DFT results

a cluster of 2 Mo atoms on a MoS<sub>2</sub> monolayer was studied in r²SCAN+rVV10 (remark: this method missed its lab check; reactions weren't searched for, so a lower one may exist), where its energy of a form that breaks surface bonds, relative to the lowest intact form equals -2.84 eV.
a 3-atom W cluster on TiN(111), with a full layer of O in the places of the next N was studied in r²SCAN+rVV10 (remark: an idealized termination; this method missed its lab check; reactions weren't searched for, so a lower one may exist), where its energy of a form that breaks surface bonds, relative to the lowest intact form equals -2.63 eV.